Simulation summary

formula  system  functional  remark  ¹⁷O QCC (C_Q) [MHz]
amorphous InGaZnO4 cooled from the melt at 270 K/ps  O atom (bonded to 2 Ga and 1 Zn; 3.11 Å from the defect) at an O vacancy (charge 0; the missing O was bonded to 2 Ga and 1 Zn; nearest metals Zn at 1.6 Å, Ga at 1.8 Å, Ga at 1.8 Å, Zn at 3.2 Å and In at 3.4 Å)  LAK on r²SCAN geometries  such values missed their lab check; a learned potential made the glass  4.47